compound  space group  functional  result
orthorhombic FeBeB  No. 62  r2SCAN  elastic shear modulus 182 GPa; elastic modulus 428 GPa
monoclinic WMoH2Br4  No. 12  r²SCAN+U  largest local moment 1.36 μ_B; saturation magnetic polarisation Js 0.00 T
triclinic Cs3LiBSe4  No. 2  PBE  E_f -0.9 eV/atom
tetragonal NdCo2Ge2  No. 139  PBE  volume 17 Å^3/atom